{"compound": "pre-reaction complex of the gas-phase insertion WOF4 + SiH2 → WO(SiH2F)F3", "system": "singlet spin state", "method": "r2SCAN-D4//ωB97X-D3(BJ)", "remark": "not checked against measurements", "H_rel (298 K, separated reactants as zero) [kJ/mol]": -49.8}
{"compound": "reactant complex of the gas-phase oxidative addition Rh(C2H4)(acac) + NH3 → RhH(C2H4)(acac)(NH2)", "system": "singlet; acac: acetylacetonate", "method": "ωB97M-V//ωB97X-D3(BJ)", "remark": "not checked against measurements", "H_rel (298 K, separated reactants as zero) [kJ/mol]": -143.8}
{"compound": "post-reactive complex for MoF6 + Al(CH3)3 → Mo(CH3)F5 + Al(CH3)2F (ligand exchange, gas phase)", "system": "singlet spin state", "method": "PW6B95-D3(BJ)//ωB97X-D3(BJ)", "remark": "not checked against measurements", "H_rel (298 K, separated reactants as zero) [kJ/mol]": -198.9}
{"compound": "entrance-channel complex of the gas-phase W(CO)5 + N2H4 → W(NH2)2(CO)5 oxidative addition", "system": "singlet spin state", "method": "ωB97M-V//ωB97X-D3(BJ)", "remark": "not checked against measurements", "H_rel (298 K, separated reactants as zero) [kJ/mol]": -139.8}
{"compound": "the reactant complex of the gas-phase reaction HfCp2Cl2 + cyclo[OSiH2OSiH2OSiH2] → Hf(OSiH2OSiH2OSiH2Cl)Cp2Cl", "system": "singlet; second reactant: a molecular model of a siloxane ring of three Si; surface modeled: silica", "method": "PW6B95-D3(BJ)//ωB97X-D3(BJ)", "remark": "not checked against measurements", "H_rel (298 K, separated reactants as zero) [kJ/mol]": -34.0}
{"compound": "intermediate of the gas-phase reaction Mo(MeCp)(CO)2(NO) + Si(NH2)4 → Mo(NH2)(CO)2(NO) + Si(NH2)3(cyclo[C(CH3)CHCHCHCH])", "system": "singlet, with both the old and the new bonds; second reactant: a molecular model of an amino group; surface modeled: silicon nitride", "method": "PBE0-D3(BJ)//ωB97X-D3(BJ)", "remark": "not checked against measurements", "H_rel (298 K, separated reactants as zero) [kJ/mol]": 117.5}
{"compound": "product complex of the gas-phase reaction Al(CH3CH(CH3)O)(CH3)2 + Si(OOH)(OSiH3)3 → Al(OOSi(OSiH3)3)(CH3)2 + CH3CH(CH3)OH", "system": "singlet; second reactant: a molecular model of a hydroperoxide; surface modeled: silica", "method": "PW6B95-D3(BJ)//ωB97X-D3(BJ)", "remark": "not checked against measurements", "H_rel (298 K, separated reactants as zero) [kJ/mol]": -130.6}
{"compound": "the reactant complex of the gas-phase protolysis Al(CH3)3 + H2O2 → Al(CH3)2(OOH) + CH4", "system": "singlet", "method": "PBE0-D3(BJ)//ωB97X-D3(BJ)", "remark": "not checked against measurements", "H_rel (298 K, separated reactants as zero) [kJ/mol]": -63.0}
{"compound": "entrance-channel complex of Si(OCH3)3(CH2CH2CH3)(g) + B(OH)(OSiH3)2(g) → Si(OCH3)2(CH2CH2CH3)(OB(OSiH3)2)(g) + CH3OH(g)", "system": "singlet; second reactant: a molecular model of boron's hydroxyl; surface modeled: silica", "method": "PW6B95-D3(BJ)//ωB97X-D3(BJ)", "remark": "not checked against measurements", "H_rel (298 K, separated reactants as zero) [kJ/mol]": -33.6}
{"compound": "CH3C(O)OH···cyclo[OSiH2OSiH2OSiH2OSiH2] reactant complex leading to CH3C(O)OSiH2OSiH2OSiH2OSiH2OH in the gas phase", "system": "singlet; second reactant: a molecular model of a siloxane ring of four Si; surface modeled: silica", "method": "ωB97M-V//ωB97X-D3(BJ)", "remark": "not checked against measurements", "H_rel (298 K, separated reactants as zero) [kJ/mol]": -35.9}
{"compound": "pre-reaction complex for RuO4 + Si(NH2)(OSiH3)3 → RuO3(OSi(OSiH3)3)(NH2) in the gas phase", "system": "singlet; second reactant: a molecular model of an amino group on oxide; surface modeled: silicon oxynitride", "method": "r2SCAN-D4//ωB97X-D3(BJ)", "remark": "not checked against measurements", "H_rel (298 K, separated reactants as zero) [kJ/mol]": -20.9}
{"compound": "MoBr4···SiH4 precursor complex on the gas-phase silylation pathway to Mo(SiH3)Br3 + HBr", "system": "triplet state", "method": "PBE0-D3(BJ)//ωB97X-D3(BJ)", "remark": "not checked against measurements", "H_rel (298 K, separated reactants as zero) [kJ/mol]": -9.7}
{"compound": "reactant complex of the gas-phase reaction Al(CH3CH(CH3)O)(CH3)2 + Si(OH)(NH2)3 → Al(OSi(NH2)3)(CH3)2 + CH3CH(CH3)OH", "system": "singlet; second reactant: a molecular model of a silanol on nitride; surface modeled: silicon nitride", "method": "r2SCAN-D4//ωB97X-D3(BJ)", "remark": "not checked against measurements", "H_rel (298 K, separated reactants as zero) [kJ/mol]": -135.9}
{"compound": "product complex of the gas-phase silylation Mo(CH2CHCH2)Cp(CO)2 + SiH4 → Mo(SiH3)Cp(CO)2 + CH3CHCH2", "system": "singlet spin state", "method": "r2SCAN-D4//ωB97X-D3(BJ)", "remark": "not checked against measurements", "H_rel (298 K, separated reactants as zero) [kJ/mol]": -12.2}
{"compound": "reactant complex of the gas-phase reaction Hf(CH3O)3Cp + SiH(NH2)3 → HfH(CH3O)3 + Si(NH2)3(cyclo[CHCHCHCHCH])", "system": "singlet; second reactant: a molecular model of a hydride on nitride; surface modeled: silicon nitride", "method": "PW6B95-D3(BJ)//ωB97X-D3(BJ)", "remark": "not checked against measurements", "H_rel (298 K, separated reactants as zero) [kJ/mol]": -38.4}
{"compound": "the product complex of the gas-phase silylation Al(N(CH3)2)3 + SiH4 → Al(N(CH3)2)2(SiH3) + HN(CH3)2", "system": "singlet", "method": "r2SCAN-D4//ωB97X-D3(BJ)", "remark": "not checked against measurements", "H_rel (298 K, separated reactants as zero) [kJ/mol]": -32.3}